Calculated properties

r²SCAN run on trigonal TiNi2P2 (P-3m1, #164) finished: V/N = 13.2 Å³ per atom